DFT results

compound	system	theory	remark	ΔE_mix vs. isostructural 2D SnGeSe4 and 2D SnGeTe4 [meV/atom]
SnGeTe3Se	two-dimensional crystal	DFT-LDA	doubtful: it includes the strain energy of another functional's geometry	15.35
SnGeTe2Se2	sheet	WC	doubtful: it includes the strain energy of another functional's geometry	31.16